DFT results

r²SCAN with a full core hole run on amorphous ternary oxide containing gallium and zinc in a mole ratio of 1 to 2, mean spectrum of 8 random O atoms, non-defective cell, melt-quench realization 2, spectrum broadened by 1 eV, photon energies calibrated using the experimental ZnO peak (remark: not checked against measurements; a learned potential made the glass) finished: peak cross-section of the O K-edge absorption (the only peak) = 1.13 Mb